{"formula": "RbLiWO4", "sg": "Cc", "xc": "evGW0 from r2SCAN", "Eg^dir (evGW₀) [eV]": 7.79}